Computed values

Pt₂TaV₅ (space group P-4m2, #115) was studied in DFT-r2SCAN, where its min E(other magnetic orders) − min E(altermagnetic orders) equals 18 meV per magnetic atom. Within DFT-r2SCAN, NiTi₂ (space group I4/mcm, #140) is found to have a min E(other magnetic orders) − min E(altermagnetic orders) of 18 meV per magnetic atom. Within DFT-r2SCAN, Ti₂YZr₂ (space group P4/mbm, #127) is found to have a min E(other magnetic orders) − min E(altermagnetic orders) of 2.1 meV per magnetic atom. Cu₃PdTi₂ (space group C2/c, #15) was studied in DFT-r2SCAN, where its min E(other magnetic orders) − min E(altermagnetic orders) equals 0.2 meV per magnetic atom. MnPTa (space group Pnma, #62) was studied in DFT-r2SCAN, where its min E(other magnetic orders) − min E(altermagnetic orders) equals 37 meV per magnetic atom. Within DFT-r2SCAN, CrHfW (space group Imma, #74) is found to have a min E(other magnetic orders) − min E(altermagnetic orders) of 0.8 meV per magnetic atom. Y3Co2Al5 (space group P4/mbm) was studied in DFT-r2SCAN, where its min E(other magnetic orders) − min E(altermagnetic orders) equals 8.2 meV per magnetic atom.